formula, case, theory, remark, saddle-point energy relative to the neutral dangling bond and HF at infinite separation [eV]
"near-interface trivalent silicon (two Si back bonds, one O back bond), Al2O3 on Si(001)", "0.6 Å into the Si from interface 2, the lower (001) face of Si against Al2O3, total charge 0, reaction: Si• + HF → Si-F + H", LC-ωPBE, "one path at one site in one model; the released atom ends up bonded, not free; an end point may not be fully relaxed; more than one step, with one saddle converged; not checked against measurements", 1.28
an As dangling bond (backed by two Ga and one As) near the interface of Al2O3 on As-terminated GaAs(001), "1.2 Å into the GaAs from interface 1, the upper As-terminated (001) face of GaAs against Al2O3, total charge 0, reaction: As• + HF → As-F + H", HSE06, "one path at one site in one model; the dangling bond's spin starts on another atom; the released atom ends up bonded, not free; an end point may not be fully relaxed; more than one step, with one saddle converged; not checked against measurements", 1.86